hexagonal LaAgCuGa3 (space group P-6m2, hexagonal) / DFT (PBEsol) / volume: 18.1 Å³/atom